DFT results

Task: estimate the rev-vdW-DF2 result for the band of the bend of OH bonded to Hf and Si (one mode per cell) at the reacting site after the step O-H* + O-Hf(OMe)3* → (O)2Hf(OMe)2* + MeOH (earlier: Hf(OMe)4 monomer binds at O-H and loses OMe as MeOH) on a-SiO2 (4.1 OH/nm²) (A_cell = 1.5 nm²) (remark: such values missed their lab check in r2SCAN+rVV10; one small patch, and a learned potential made the glass; the product may have lower forms).
Answer: harmonic wavenumber 1049 cm-1